First-principles data

reaction Rh(EtCp)(chd)(g) + 39/2 O3(g) → Rh(s) + C6H6(g) + 7 CO2(g) + 39/2 O2(g) + 11/2 H2O(g), chd: 1,3-cyclohexadiene | CCSD(T) with measured sublimation enthalpies | reaction enthalpy at 298 K: -72.51 eV
reaction RuCp2(g) + 5 H2(g) → Ru(s) + 5 C2H4(g) | ωB97M(2) with measured sublimation enthalpies (remark: the same calculation in ωB97M-V missed its lab check) | reaction enthalpy at 298 K: 0.80 eV
the reaction Ir(MeCp)(chd)(g) + 12 (CH3)2NNH2(g) → Ir(s) + 12 CH3NCH2(g) + 12 HCN(g) + 39/2 H2(g), chd: 1,3-cyclohexadiene | ωB97M(2) with measured sublimation enthalpies (remark: the same calculation in ωB97M-V missed its lab check) | reaction enthalpy at 298 K: 15.91 eV
reaction 1/2 [NiCl2]2(g) + 5/4 Si2H6(g) → NiSi2(s) + 1/2 SiCl4(g) + 15/4 H2(g) | ωB97M(2) with measured sublimation enthalpies and rev-vdW-DF2's formation energy of the solid (remark: the same calculation in ωB97M-V missed its lab check) | reaction enthalpy at 298 K: -3.61 eV
reaction Mo(C6H6)2(g) + 6 O2(g) → Mo(s) + C6H6(g) + 6 CO2(g) + 3 H2(g) | ωB97M(2) with measured sublimation enthalpies (remark: the same calculation in ωB97M-V missed its lab check) | reaction enthalpy at 298 K: -26.18 eV
reaction 13/4 [AlCl3]2(g) + TiI4(g) + 13/2 H2(g) → Al3Ti(s) + 13/4 AlCl2I(g) + 1/4 AlI3(g) + 13 HCl(g) | CCSD(T) with measured sublimation enthalpies and rev-vdW-DF2's formation energy of the solid | reaction enthalpy at 298 K: 16.52 eV
reaction 3 [AlH(CH3)2]2(g) + 1/2 [ScBr3]2(g) → Al3Sc(s) + 3 Al(CH3)2Br(g) + 6 CH4(g) | ωB97M-V with measured sublimation enthalpies and rev-vdW-DF2's formation energy of the solid (remark: this method missed its lab check) | reaction enthalpy at 298 K: -1.91 eV
reaction Rh(CH2CHCH2)3(g) + 5/2 SiH2Cl2(g) → RhSi(s) + 3 CH3CHCH2(g) + 3/2 SiCl2(g) + 2 HCl(g) | ωB97M-V with measured sublimation enthalpies and rev-vdW-DF2's formation energy of the solid (remark: this method missed its lab check) | reaction enthalpy at 298 K: -0.52 eV
reaction Ta(CH3O)5(g) + 2 SiCl4(g) → TaSi2(s) + 5 CO(g) + 7/2 H2(g) + 8 HCl(g) | ωB97M-V with measured sublimation enthalpies and rev-vdW-DF2's formation energy of the solid (remark: this method missed its lab check) | reaction enthalpy at 298 K: 13.45 eV
overall reaction Co(CO)4(g) + 2 SiH3N(CH3)2(g) = CoSi2(s) + 2 CH3NCH2(g) + 4 CO(g) + 4 H2(g) | ωB97M(2) with measured sublimation enthalpies and rev-vdW-DF2's formation energy of the solid (remark: the same calculation in ωB97M-V missed its lab check) | reaction enthalpy at 298 K: 4.01 eV
the reaction Ni(CH2CHCH2)Cp(g) + 23 Al(CH3)2Cl(g) → NiAl3(s) + 17/2 AlCp(g) + 23/2 Al(CH3)Cl2(g) + 71/2 H2(g) | ωB97M-V with measured sublimation enthalpies and rev-vdW-DF2's formation energy of the solid (remark: this method missed its lab check) | reaction enthalpy at 298 K: 23.23 eV
reaction Al(CH3CH(CH2)CH3)3(g) + Rh(CH2CHCH2)(CO)2(g) → RhAl(s) + 3 CH3C(CH2)CH3(g) + 1/2 CH3CHCH2(g) + 1/2 CH2CCH2(g) + 2 CO(g) + 3/2 H2(g) | ωB97M-V with measured sublimation enthalpies and rev-vdW-DF2's formation energy of the solid (remark: this method missed its lab check) | reaction enthalpy at 298 K: 0.37 eV
reaction 2 Ru(dmbd)(CO)3(g) + 3 SiH4(g) → Ru2Si3(s) + 6 C2H2(g) + 6 CO(g) + 10 H2(g), dmbd: 2,3-dimethylbutadiene | ωB97M(2) with measured sublimation enthalpies and rev-vdW-DF2's formation energy of the solid (remark: the same calculation in ωB97M-V missed its lab check) | reaction enthalpy at 298 K: 14.76 eV
the reaction 31 NiCp2(g) + 6 Si2Cl6(g) + 49 H2(g) → Ni31Si12(s) + 62 CpH(g) + 36 HCl(g) | ωB97M-V with measured sublimation enthalpies and rev-vdW-DF2's formation energy of the solid (remark: this method missed its lab check) | reaction enthalpy at 298 K: -18.73 eV
net deposition reaction TiCl4 (g) + 7⁄6 Al(CH3)3 (g) -> TiAl (s) + 1⁄6 AlCl3 (g) + 7⁄2 CH3Cl (g) | ωB97M-V with measured sublimation enthalpies and rev-vdW-DF2's formation energy of the solid (remark: this method missed its lab check) | reaction enthalpy at 298 K: 3.48 eV
reaction Ru(tmm)(CO)3(g) + SiH3CH3(g) → RuSi(s) + 5/3 CH3CCH(g) + 3 CO(g) + 8/3 H2(g), tmm: trimethylenemethane | ωB97M(2) with measured sublimation enthalpies and rev-vdW-DF2's formation energy of the solid (remark: the same calculation in ωB97M-V missed its lab check) | reaction enthalpy at 298 K: 3.50 eV
the reaction Ni(tmeda)Cl2(g) + 2 SiH3N(CH3)2(g) → NiSi(s) + tmeda(g) + 2 CH3NCH2(g) + SiCl2(g) + 4 H2(g), tmeda: tetramethylethylenediamine | CCSD(T) with measured sublimation enthalpies and rev-vdW-DF2's formation energy of the solid | reaction enthalpy at 298 K: 2.89 eV